Formula  Symmetry  System  Theory  Remark  Surface energy per unit area [J m⁻²]  observed
orthorhombic GaSr₂N (001)  Cmcm  -  r²SCAN  -  0.48  -
orthorhombic dimagnesium tricarbide (110)  Pnnm  -  r²SCAN  -  0.98  -
triclinic RhGe₁₅Te₈Se₈ (1-11)  P1  -  r²SCAN  -  0.18  -
CaYPt4Si4  P4mm  (113) surface  r²SCAN  -  1.30  -
tetragonal HgSb₂ (211)  I4₁22  -  r2SCAN+rVV10  perhaps lowered by a distortion  0.34  -
ceria (CeO2)  Fm-3m  (331) surface  r²SCAN  -  1.09  CeO2 (Fm-3m): mean surface energy 1.16 J/m² (surface enthalpy, anhydrous surface, averaged over facets, calorimetry on nanoparticles)
tetragonal GaCdAgTe₃ (106)  I-42d  -  r²SCAN  -  0.31  -
tetragonal Sc₈Ag₇Ba₁₆NaO₃₂ (100)  I4/mmm  -  r²SCAN  -  0.97  -